First-principles data

Within transition-state theory on rev-vdW-DF2//r2SCAN+rVV10 (no better than guessing on published processes), the initial uptake of Si(NCO)4 with no inhibitor on bare Ru(0001) versus amorphous SiO2 with 4.1 OH per nm² (precursor at 10 Pa) (remark: this method missed its lab check on sticking probabilities; first steps on ideal surfaces, not a film's selectivity; one patch of a glass that a learned potential made; the limits are for a further step that takes 1 s or no time; the reference surface relaxed to a lower form; the slab has a lower form; this approach missed its lab check on selectivity; uptake on Ru(0001) may be too high) is found to have a lower estimate of log10 of the relative uptake rate, Ru(0001) vs. SiO2, at T = 350 °C of 5.9 and an upper bound for the uptake rate on Ru(0001) relative to that on SiO2, as log10, at 350 °C of 10.0.